Calculated properties

hybrid DFT (HSE06) run on H_i in a-In-Zn-O (In:Zn = 1:2), averaged over sites (remark: a learned potential made the glass; not checked against measurements; some of its traps are shallow in r2SCAN, and may ionise in a larger cell) finished: E(OH beside 2 trapped e⁻) − E(hydride) at charge -1 = -0.27 eV
DFT (r2SCAN) run on H_i in a-In-Zn-O (In:Zn = 1:5), averaged over sites (remark: a learned potential made the glass; not checked against measurements; some of its traps are shallow in r2SCAN, and may ionise in a larger cell) finished: E(OH beside 2 trapped e⁻) − E(hydride) at charge -1 = -0.16 eV